{"compound": "TiCu2Te3", "space_group": "Imm2", "method": "r²SCAN+rVV10", "magnetization M [Bohr magnetons per atom]": 0.0}
{"compound": "MgBi2Y6NaTe6", "space_group": "P3m1", "method": "r²SCAN+rVV10", "cell volume per atom [Å³/atom]": 31}